First-principles data

With DFT (r2SCAN), we obtain for the P6₃mc phase of ZnO with 1.39% of its zinc atoms replaced by aluminum (5.9×10²⁰ cm⁻³) (host at its undoped r2SCAN lattice constants, with an ordered array of neutral impurities) (remark: not checked against measurements) a difference in Fermi level depth in the conduction band (with SOC minus without, undoped host, rigid bands, equal electron count) of 0.000 eV.

Calculations on hexagonal GaN (P63mc) with Mg substituting for 6.25% of the Ga atoms (2.7×10²¹ cm⁻³) (host at its undoped r2SCAN lattice constants, with an ordered array of neutral impurities) with DFT (r2SCAN) (remark: not checked against measurements) yield a change in Fermi level penetration into the valence band caused by the spin–orbit interaction (undoped host, rigid-band model, matched hole concentration) of 0.002 eV.

Calculations on O-site-doped In<sub>2</sub>O<sub>3</sub> (Ia-3) with [H]/([H] + [O]) = 2.08% (9.5×10²⁰ cm⁻³) (host at its undoped r2SCAN lattice constants, with an ordered array of neutral impurities) with DFT (r2SCAN) (remark: not checked against measurements) yield a difference in Fermi level depth in the conduction band (with SOC minus without, undoped host, rigid bands, equal electron count) of -0.001 eV.

With DFT (r2SCAN), we obtain for Si3Ge (P-4m2) with In on 2.08% of the Si sites (7.5×10²⁰ cm⁻³) (ordered alloy, periodic array of neutral dopants, site beside 2 Si and 2 Ge, at the undoped r2SCAN lattice, site symmetry mm2) (remark: not checked against measurements; another form is close in energy, and other methods may prefer it) a change in Fermi level penetration into the valence band caused by the spin–orbit interaction (undoped host, rigid-band model, matched hole concentration) of 0.036 eV.

With DFT (r2SCAN), we obtain for c-Ge (Fd-3m) at a substitutional P doping level of 6.8×10²⁰ cm⁻³ (atomic fraction 1.56%) (periodic array of neutral dopants, at the undoped r2SCAN lattice, conduction band edge taken at L) (remark: not checked against measurements) a difference in Fermi level depth in the conduction band (with SOC minus without, undoped host, rigid bands, equal electron count) of 0.000 eV.

Calculations on heavily aluminum-doped Si<sub>3</sub>Ge (P-4m2) with 12.5% germanium-site substitution (1.5×10²¹ cm⁻³) (ordered alloy, neutral dopants in a periodic supercell, undoped r2SCAN lattice parameters) with DFT (r2SCAN) (remark: not checked against measurements) yield a change in Fermi level penetration into the valence band caused by the spin–orbit interaction (undoped host, rigid-band model, matched hole concentration) of 0.037 eV.

With DFT (r2SCAN), we obtain for Te-doped InAs (F-43m, 5.6×10²⁰ cm⁻³, 3.12% of As sites substituted) (periodic dopants (q = 0), undoped r2SCAN+rVV10 cell) (remark: not checked against measurements) a difference in Fermi level depth in the conduction band (with SOC minus without, undoped host, rigid bands, equal electron count) of -0.003 eV.

Calculations on Sb-doped SiGe (F-43m, 2.2×10²⁰ cm⁻³, 0.926% of Ge sites substituted) (ordered alloy, neutral dopants in a periodic supercell, undoped r2SCAN lattice parameters) with DFT (r2SCAN) (remark: not checked against measurements) yield a difference in Fermi level depth in the conduction band (with SOC minus without, undoped host, rigid bands, equal electron count) of 0.001 eV.

Calculations on hexagonal ZnO (P63mc) with La substituting for 2.78% of the Zn atoms (1.2×10²¹ cm⁻³) (host at its undoped r2SCAN lattice constants, with an ordered array of neutral impurities) with DFT (r2SCAN) (remark: not checked against measurements) yield a difference in Fermi level depth in the conduction band (with SOC minus without, undoped host, rigid bands, equal electron count) of 0.001 eV.

With DFT (r2SCAN), we obtain for c-Si (Fd-3m) at a substitutional Al doping level of 3.9×10²⁰ cm⁻³ (atomic fraction 0.781%) (host at its undoped r2SCAN lattice constants, with an ordered array of neutral impurities) (remark: not checked against measurements) a change in Fermi level penetration into the valence band caused by the spin–orbit interaction (undoped host, rigid-band model, matched hole concentration) of 0.015 eV.

With r²SCAN on r²SCAN+rVV10 geometries, we obtain for 2H-stacked MoSe<sub>2</sub> (P63/mmc) in which bromine substitutes for 1.56% of the selenium atoms (impurity density 5.0×10²⁰ cm⁻³) (regular array of neutral impurities in a bulk layered crystal clamped at its undoped r2SCAN+rVV10 lattice) (remark: not checked against measurements) a difference in Fermi level depth in the conduction band (with SOC minus without, undoped host, rigid bands, equal electron count) of 0.000 eV.

Calculations on InP (F-43m) with Te on 3.7% of the P sites (7.3×10²⁰ cm⁻³) (periodic array of neutral dopants, at the undoped r2SCAN+rVV10 lattice) with DFT (r2SCAN) (remark: not checked against measurements) yield a difference in Fermi level depth in the conduction band (with SOC minus without, undoped host, rigid bands, equal electron count) of -0.002 eV.

Calculations on ZnO (P63mc) with Hf on 2.08% of the Zn sites (8.8×10²⁰ cm⁻³) (periodic array of neutral dopants, at the undoped r2SCAN lattice) with DFT (r2SCAN) (remark: not checked against measurements) yield a difference in Fermi level depth in the conduction band (with SOC minus without, undoped host, rigid bands, equal electron count) of 0.000 eV.

Calculations on crystalline GaAs (F-43m) containing 6.25 Si_As impurities per hundred As sites (1.4×10²¹ cm⁻³) (host at its undoped r2SCAN lattice constants, with an ordered array of neutral impurities) with DFT (r2SCAN) (remark: not checked against measurements) yield a change in Fermi level penetration into the valence band caused by the spin–orbit interaction (undoped host, rigid-band model, matched hole concentration) of 0.102 eV.

Calculations on Ge-doped GaAs (F-43m, 6.9×10²⁰ cm⁻³, 3.12% of Ga sites substituted) (host at its undoped r2SCAN lattice constants, with an ordered array of neutral impurities) with DFT (r2SCAN) (remark: not checked against measurements) yield a difference in Fermi level depth in the conduction band (with SOC minus without, undoped host, rigid bands, equal electron count) of -0.001 eV.

Calculations on F-43m 3C-SiC with P impurities filling 3.12% of the Si sites (N_P = 1.5×10²¹ cm⁻³) (host at its undoped r2SCAN lattice constants, with an ordered array of neutral impurities) with DFT (r2SCAN) (remark: not checked against measurements) yield a difference in Fermi level depth in the conduction band (with SOC minus without, undoped host, rigid bands, equal electron count) of 0.000 eV.

With DFT (r2SCAN), we obtain for 3C-SiC (F-43m) with As on 0.926% of the Si sites (4.5×10²⁰ cm⁻³) (periodic array of neutral dopants, at the undoped r2SCAN lattice) (remark: not checked against measurements) a difference in Fermi level depth in the conduction band (with SOC minus without, undoped host, rigid bands, equal electron count) of -0.001 eV.

Calculations on Mg-doped InP (F-43m, 6.1×10²⁰ cm⁻³, 3.12% of In sites substituted) (periodic dopants (q = 0), undoped r2SCAN+rVV10 cell) with DFT (r2SCAN) (remark: not checked against measurements) yield a change in Fermi level penetration into the valence band caused by the spin–orbit interaction (undoped host, rigid-band model, matched hole concentration) of 0.028 eV.

Calculations on P-substituted 3C-SiC (F-43m, 1.56% of the Si sublattice, dopant concentration 7.6×10²⁰ cm⁻³) (host at its undoped r2SCAN lattice constants, with an ordered array of neutral impurities) with DFT (r2SCAN) (remark: not checked against measurements) yield a difference in Fermi level depth in the conduction band (with SOC minus without, undoped host, rigid bands, equal electron count) of 0.000 eV.

Calculations on the P6₃mc phase of ZnO with 2.08% of its zinc atoms replaced by titanium (8.8×10²⁰ cm⁻³) (host at its undoped r2SCAN lattice constants, with an ordered array of neutral impurities) with DFT (r2SCAN) (remark: not checked against measurements) yield a difference in Fermi level depth in the conduction band (with SOC minus without, undoped host, rigid bands, equal electron count) of 0.000 eV.

Calculations on Ge (Fd-3m) with P on 0.463% of the Ge sites (2.0×10²⁰ cm⁻³) (periodic array of neutral dopants, at the undoped r2SCAN lattice, conduction band edge taken at L) with DFT (r2SCAN) (remark: not checked against measurements) yield a difference in Fermi level depth in the conduction band (with SOC minus without, undoped host, rigid bands, equal electron count) of 0.000 eV.

With DFT (r2SCAN), we obtain for 4H-SiC (P63mc) with Ga on 2.78% of the Si sites (1.3×10²¹ cm⁻³) (periodic array of neutral dopants, site beside 4 C (hexagonal), at the undoped r2SCAN lattice, site symmetry 3m) (remark: not checked against measurements; another form is close in energy, and other methods may prefer it) a change in Fermi level penetration into the valence band caused by the spin–orbit interaction (undoped host, rigid-band model, matched hole concentration) of 0.004 eV.

Calculations on In-site-doped In<sub>2</sub>O<sub>3</sub> (Ia-3) with [W]/([W] + [In]) = 3.12% (9.5×10²⁰ cm⁻³) (periodic array of neutral dopants, site beside 6 O, at the undoped r2SCAN lattice, site symmetry 2) with DFT (r2SCAN) (remark: not checked against measurements; another form is close in energy, and other methods may prefer it) yield a difference in Fermi level depth in the conduction band (with SOC minus without, undoped host, rigid bands, equal electron count) of -0.001 eV.

Calculations on 2H-MoSe<sub>2</sub>:Nb (P63/mmc, 12.5% Mo-site substitution, [Nb] = 2.0×10²¹ cm⁻³) (regular array of neutral impurities in a bulk layered crystal clamped at its undoped r2SCAN+rVV10 lattice) with r²SCAN on r²SCAN+rVV10 geometries (remark: not checked against measurements) yield a change in Fermi level penetration into the valence band caused by the spin–orbit interaction (undoped host, rigid-band model, matched hole concentration) of -0.015 eV.